At the r2SCAN, quasi-harmonic to first order level, NiAs-type nickel antimonide shows a mean linear thermal expansion at 300 K by r2SCAN of 13.1 10⁻⁶/K, a mean linear thermal expansion from 300 to 1000 K by r2SCAN of 13.8 10⁻⁶/K, a mean Grüneisen parameter at 300 K by r2SCAN of 2.04 and a thermal pressure coefficient at 300 K by r2SCAN of 4.75 MPa/K.

At the r2SCAN, quasi-harmonic to first order level, CaAl2Si6O16 [P1] shows a mean linear thermal expansion at 300 K by r2SCAN of 7.33 10⁻⁶/K, a mean linear thermal expansion from 300 to 1000 K by r2SCAN of 9.5 10⁻⁶/K, a mean Grüneisen parameter at 300 K by r2SCAN of 0.25 and a thermal pressure coefficient at 300 K by r2SCAN of 0.45 MPa/K.

According to r2SCAN, quasi-harmonic to first order, HfSnO4 [Cmmm] has a mean linear thermal expansion at 300 K by r2SCAN of 3.2 10⁻⁶/K, a mean linear thermal expansion from 300 to 1000 K by r2SCAN of 4.4 10⁻⁶/K, a mean Grüneisen parameter at 300 K by r2SCAN of 0.80, a thermal pressure coefficient at 300 K by r2SCAN of 2.02 MPa/K, a thermal expansion along a at 300 K by r2SCAN of 2.1 10⁻⁶/K and a thermal expansion along b at 300 K by r2SCAN of 2.7 10⁻⁶/K.

According to r2SCAN, quasi-harmonic to first order, Rb2Li2SiO4 [P-1] has a mean linear thermal expansion at 300 K by r2SCAN of 21.5 10⁻⁶/K, a mean Grüneisen parameter at 300 K by r2SCAN of 1.40 and a thermal pressure coefficient at 300 K by r2SCAN of 3.00 MPa/K.

At the r2SCAN, quasi-harmonic to first order level, the hafnium gallium carbide Hf4GaC3 [P6_3/mmc] shows a mean linear thermal expansion at 300 K by r2SCAN of 6.2 10⁻⁶/K, a mean linear thermal expansion from 300 to 1000 K by r2SCAN of 7.09 10⁻⁶/K, a mean Grüneisen parameter at 300 K by r2SCAN of 1.44 and a thermal pressure coefficient at 300 K by r2SCAN of 3.34 MPa/K.

At the r2SCAN, quasi-harmonic to first order level, the copper zinc aluminum sulfide CuZn2AlS4 [I-4] shows a mean linear thermal expansion at 300 K by r2SCAN of 7.6 10⁻⁶/K, a mean linear thermal expansion from 300 to 1000 K by r2SCAN of 8.6 10⁻⁶/K, a mean Grüneisen parameter at 300 K by r2SCAN of 0.972 and a thermal pressure coefficient at 300 K by r2SCAN of 1.87 MPa/K.

At the r2SCAN, quasi-harmonic to first order level, the Sc-Pd-Zn compound ScPdZn [Cmcm] shows a mean linear thermal expansion at 300 K by r2SCAN of 11.9 10⁻⁶/K, a mean linear thermal expansion from 300 to 1000 K by r2SCAN of 12.4 10⁻⁶/K, a mean Grüneisen parameter at 300 K by r2SCAN of 1.69 and a thermal pressure coefficient at 300 K by r2SCAN of 3.97 MPa/K.

According to r2SCAN, quasi-harmonic to first order, Cu2InBSe4 [I-4] has a mean linear thermal expansion at 300 K by r2SCAN of 10.6 10⁻⁶/K, a mean linear thermal expansion from 300 to 1000 K by r2SCAN of 11.3 10⁻⁶/K, a mean Grüneisen parameter at 300 K by r2SCAN of 1.27, a thermal pressure coefficient at 300 K by r2SCAN of 2.32 MPa/K, a thermal expansion along a at 300 K by r2SCAN of 14.3 10⁻⁶/K and a thermal expansion along b at 300 K by r2SCAN of 14.3 10⁻⁶/K.

According to r2SCAN, quasi-harmonic to first order, the Co-Ni compound Co7Ni2 [P-31m] has a mean linear thermal expansion at 300 K by r2SCAN of 11.1 10⁻⁶/K, a mean linear thermal expansion from 300 to 1000 K by r2SCAN of 11.9 10⁻⁶/K, a mean Grüneisen parameter at 300 K by r2SCAN of 1.91 and a thermal pressure coefficient at 300 K by r2SCAN of 7.00 MPa/K.

At the r2SCAN, quasi-harmonic to first order level, tau-Hf2Ni21B6 shows a mean linear thermal expansion at 300 K by r2SCAN of 9.32 10⁻⁶/K, a mean linear thermal expansion from 300 to 1000 K by r2SCAN of 10.5 10⁻⁶/K, a mean Grüneisen parameter at 300 K by r2SCAN of 1.84 and a thermal pressure coefficient at 300 K by r2SCAN of 6.68 MPa/K.

According to r2SCAN, quasi-harmonic to first order, calcium orthotellurate (Ca3TeO6) [P2_1/c] has a mean linear thermal expansion at 300 K by r2SCAN of 9.4 10⁻⁶/K, a mean linear thermal expansion from 300 to 1000 K by r2SCAN of 10.8 10⁻⁶/K, a mean Grüneisen parameter at 300 K by r2SCAN of 1.39 and a thermal pressure coefficient at 300 K by r2SCAN of 3.42 MPa/K.

According to r2SCAN, quasi-harmonic to first order, Hf4ZnC2N [R-3m] has a mean linear thermal expansion at 300 K by r2SCAN of 7.5 10⁻⁶/K, a mean linear thermal expansion from 300 to 1000 K by r2SCAN of 8.5 10⁻⁶/K, a mean Grüneisen parameter at 300 K by r2SCAN of 1.56 and a thermal pressure coefficient at 300 K by r2SCAN of 3.80 MPa/K.